Cd2SbBr (space group #122) / DFT-r2SCAN / mass density 5.06 g cm⁻³ / E_compound − E_competing phases 46 meV/atom / E_coh 1.92 eV/atom
KTl(CN)4 (space group #88) / DFT-r2SCAN / mass density 2.79 g cm⁻³ / E_compound − E_competing phases 493 meV/atom / E_coh 4.92 eV/atom
Hf3SiC2 (space group #194) / DFT-r2SCAN / mass density 11.21 g cm⁻³ / E_compound − E_competing phases 58 meV/atom / E_coh 7.49 eV/atom / total density of states (TDOS) at EF 0.27 per eV per atom
zirconium titanium nitride (ZrTi2N4) (space group #63) / DFT-HSE06 / mass density 5.63 g cm⁻³ / E_compound − E_competing phases 17 meV/atom
silver tantalum oxide (AgTa3O8) (space group #72) / DFT-r2SCAN / mass density 9.70 g cm⁻³ / E_compound − E_competing phases 10 meV/atom / E_coh 6.85 eV/atom
manganese hafnium chloride (MnHfCl6) (space group #163) / r2SCAN+U+rVV10 / mass density 3.64 g cm⁻³ / E_compound − E_competing phases -16 meV/atom
NaSrHfSbO6 (space group #216) / DFT-r2SCAN / mass density 6.48 g cm⁻³ / E_compound − E_competing phases 12 meV/atom / E_coh 5.59 eV/atom
magnesium mercury zinc selenide (MgHgZn2Se4) (space group #82) / DFT-r2SCAN / mass density 5.54 g cm⁻³ / E_compound − E_competing phases 13 meV/atom / E_coh 2.75 eV/atom